DFT results

[LDA on r2SCAN+rVV10 geometries] free-standing Hf₀.₅Zr₀.₅O₂ slab (parent phase: monoclinic P21/c, orientation: (-111), cation layers: 6), Hf and Zr in alternate planes, with 2 H2O taken up on each face, doped with 2 Y for Hf and 1 O vacancy per 44 Å² cell, dopants in the second cation layer at the face with the higher vacuum level before doping (remark: the same calculation in r2SCAN+rVV10 missed its lab check): segregation energy ΔE_seg (zero for Y at the film centre, negative = more stable) = -0.216 eV per Y
[r2SCAN+rVV10] polar o-phase (Pca21) ZrO₂ (010) film with 6 layers of metal ions and vacuum on both sides, 2 Y_Zr (top cation layer) + 1 V_O per 2×1 cell, cell area 54 Å², clean slab, polar axis ∥ [001] (remark: this method missed its lab check; the doped film is only metastable with the dopants in the middle; includes a rearrangement of a face with the dopants in the middle): segregation energy ΔE_seg (zero for Y at the film centre, negative = more stable) = 0.117 eV per Y